DFT results

Ti2NiAs (P-1), Pb_As defect, on 1 of 8 sublattice sites | HSE06 | density of states within about 0.4 eV of the Fermi level 0.533 states/eV per atom
MgCd3SeTe3 (Pm) | PBEsol (remark: doubtful) | mean electronic relative permittivity 8.091 | long-wavelength refractive index (mean over directions) 2.845
La4PtSeTeS (Imma) | r2SCAN | energy of formation -1.9 eV/atom
BaSr4O5 (C2/m) | rigid-ion Morse (force field) | volume 18 Å³/atom
(11-20) TiSiC2 surface (P3m1), 8.1-Å-thick slab | WC | theoretical smallest direct gap 1.024 eV
Y2P2TeSe (P-1) | PBEsol | energy of formation -1.3 eV/atom
MgZnGeSiAs4 (I-4) | MACE-MPA-0+D3(BJ) (machine-learned potential) | elastic Debye temperature 271.7 K
HfMoN (P4/nmm), C substituting for N, 1 in 8 | r2SCAN | substitution energy 1.8 eV
(010) BaCaO2 surface (Pnma), 3.7-Å-thick slab | r2SCAN | theoretical smallest direct gap 1.690 eV
Cu2MoBr6 (R-3), sheet, 2 layers | r2SCAN+D3(BJ) | net moment 0.2 μB/atom
(010) Rh2CuAl8 surface (C2/m), 20.4-Å-thick slab | r2SCAN+SOC | theoretical band gap 0.0 eV
Sc2HfPd3Ge3 (Amm2), neutral Sc_Pd defect (4-fold site), pure-element reservoirs, 36-atom supercell | BLYP (remark: doubtful: it includes the strain energy of another functional's geometry) | defect formation energy 0.8 eV
In3Ga4AlN8 (Pm), neutral In_i defect, supercell of 32 atoms | HSE06 | theoretical widest gap near the Fermi level 1.449 eV | theoretical gap between filled and empty levels 0.000 eV
(101) Ta3WRu2 surface (P4/mmm), 9.0-Å-thick slab | HSE06 | theoretical band gap 0.0 eV
Fr2NaAlCl6 (Fm-3m) | r2SCAN | energy of formation -2.1 eV/atom
Ti3AlB4 (Pmmm) | r2SCAN | lattice constant a 3.031 Å | lattice constant b 3.291 Å | lattice constant c 8.222 Å
TaMnPt2 (P4/mmm) | TM (remark: doubtful: the average over energy may be far from the value at the Fermi level itself, and can even change the other way) | density of states within about 0.4 eV of the Fermi level 0.428 states/eV per atom | spin polarisation near the Fermi level -52.33 %
In4BiTe2 (I4_1/amd), Sb_Bi defect, on 1 of 4 sublattice sites | PET-OMAD-S (machine-learned potential) | substitution energy 0.0 eV
copper monosulfide (F-43m) | PBEsol+DMFT | largest lasting moment of a d shell in the paramagnet 0.030 μB | largest instantaneous moment of a d shell 0.557 μB | mass enhancement of the quasiparticles 1.040
LaNiCuGa (R3m), (11-20) surface, 10.5 Å film | HSE06 | work function 3.5 eV
Cd2Zn2S3Se (P2), neutral V_Zn defect (next to 4 S), supercell of 32 atoms | r2SCAN | mean outward shift of the defect site's first shell of neighbours 0.016 Å | largest shift of a host atom 0.142 Å
CsRbK2Pt2Te4 (C2) | HSE06 | theoretical band gap 1.7 eV
Ag4Ta3NbO12 (Im-3m) | r2SCAN (remark: doubtful: the cell and its end members may not have kept one structure) | energy of mixing from AgTaO3 and AgNbO3 in the Pm-3m structure 0.248 meV/atom
(001) WPt2 surface (Cmcm), 6.8-Å-thick slab | EAM (force field) | surface energy 2.0 J/m2
Cd4Zn4S7Se (P3m1), In_Zn defect (site 3 of 4), on 1 of 12 sublattice sites | MACE-MPA-0 (machine-learned potential) | substitution energy 0.7 eV
Ti2V2CN3 (R-3m) | PBEsol | volume 9 Å³/atom
Hf2Ru6C (Fm-3m), neutral Ru-on-Hf antisite, 36-atom cell, from the pure elements | HSE06 (remark: doubtful: it includes the strain energy of another functional's geometry) | defect formation energy 2.6 eV
Sn3Si5Ge8 (I-4), Ga_Si defect (site 2 of 3), on 1 of 10 sublattice sites | PBEsol (remark: doubtful: it relaxed to a cell whose proportions differ from the given one's by over 8%) | substitution energy 0.0 eV
CoCu4Al5 (C2/m) | WC (remark: doubtful: it includes the strain energy of another functional's geometry) | energy of formation -0.3 eV/atom
Y2Ir4CuP3 (P-4m2), neutral V_P defect (4-fold site), pure-element reservoirs, 40-atom supercell | HSE06 (remark: doubtful: it includes the strain energy of another functional's geometry) | defect formation energy 3.2 eV
Sn2Si5C4Ge3 (Cm) | rev-vdW-DF2 | density of states within about 0.4 eV of the Fermi level 0.156 states/eV per atom
MgCdIn4O8 (R3m), neutral V_In defect (4-fold site), supercell of 28 atoms | r2SCAN | mean outward shift of the defect site's first shell of neighbours 0.147 Å | largest shift of a host atom 0.231 Å